First-principles data

Q: What does r2SCAN with HSE06 band edges give for the point defect S_O in TiO2(B) [C2/m] (4i Wyckoff site with reduced coordinates (0.13, 0, 0.5)) (remark: further charges may be stable)?
A: The emission FWHM at 300 K for hole capture in charge state 0 is 0.67 eV.